Computed values

[MGGAC] TaPd (P4/nmm), (110) surface, 4.6 Å film: density of states N(E) averaged over approximately E_F ± 0.2 eV = 1.077 states/eV per atom
[HISS] (010)-oriented monoclinic Ag₄Al₃ surface (Cm, monoclinic), 5.9 Å film: density of states N(E) averaged over approximately E_F ± 0.2 eV = 0.291 states/eV per atom